compound & space group & case & functional & remark & calculated energy gap [eV] & lab value \\
\hline
trigonal rubidium palladium fluoride Rb$_2$PdF$_6$ & P-3m1 & keeping the K$_2$PdF$_6$ lattice & PBEsol & - & 2.2 & - \\
orthorhombic intermetallic Zr$_4$Ag$_4$AlGa$_3$ & Imm2 & - & r2SCAN & - & 0.0 & - \\
rhombohedral indium cobalt fluoride InCoF$_6$ & R-3 & - & r2SCAN & doubtful: the run may have ended in a false, metastable or unconverged electronic or spin state & 0.0 & - \\
cubic intermetallic Mg$_3$La & Fm-3m & - & HISS & - & 0.0 & band gap 0 eV (a metal, no gap) \\